Cu3SnS8 (space group #148) by r2SCAN+rVV10 -> volume 17.3 A^3/atom
Ag2Zn (space group #139), spin-paired calculation by DFT-r2SCAN -> volume 16.1 A^3/atom
AgZn3O4 (space group #131) by DFT-r2SCAN -> volume 12.5 A^3/atom
Mn4NiSi5 (space group #19) by DFT-r2SCAN -> volume 11.6 A^3/atom
AlC (space group #166) by r2SCAN+rVV10 -> volume 10.7 A^3/atom
Nb2Ni3P4 (space group #164) by r2SCAN+rVV10 -> volume 14.2 A^3/atom
Cs2PtI4Cl2 (space group #12) by DFT-r2SCAN -> volume 39.9 A^3/atom
PtAu2O5 (space group #2) by DFT-r2SCAN -> volume 15.4 A^3/atom
Sr2YGaO5 (space group #12), spin-paired calculation by r2SCAN+U -> volume 14.2 A^3/atom
La(ClO2)(SO4) (space group #14), spin-paired calculation by r2SCAN+rVV10 -> volume 13.9 A^3/atom
Ta3Fe6GaSn2 (space group #71) by DFT-r2SCAN -> volume 14.2 A^3/atom
Sb3S4 (space group #123) by r2SCAN+rVV10 -> volume 23.6 A^3/atom